compound; system; method; result
Ti2AlC MAX phase; +0.75% isotropic strain within the (0001) plane; GGA-PBEsol; volume 13.8 Å³/atom
AlB2-type ScB2; -; GGA-PBE; "density of states within about 0.2 eV of the Fermi level 0.303 states/eV per atom; mean Fermi velocity 6.045 10⁵ m/s"